zinc lead silicide (ZnPb3Si2) (Pn-3m) was studied in WC (remark: doubtful: the cell and its end members may not have kept one structure), where its E_mix (ref. Zn2Si and Pb2Si, both Fm-3m) equals 135.5 meV per atom.

zinc lead silicide (ZnPbSi) (F-43m) was studied in TM, where its E_mix (ref. Zn2Si and Pb2Si, both Fm-3m) equals 184.6 meV per atom.